When Nb₃Si₂ in P4/mbm is calculated with r²SCAN+D3(BJ), the mean atomic volume is 15.6 Å3/atom.
When La₂AgPb in Fm-3m is calculated with hybrid DFT (HSE06), the frequency of the lowest Γ-point optical mode (negative values denote imaginary frequencies) is 56.02 cm-1.
We ran DFT (PBEsol) on Ti2SiCrC4 in P3m1 and found that its mean atomic volume is 11.7 Å3/atom.
We ran SevenNet-l3i5 (machine-learned potential) on CuTiF₆ in P-31c and found that its formation enthalpy is -2.70 eV per atom.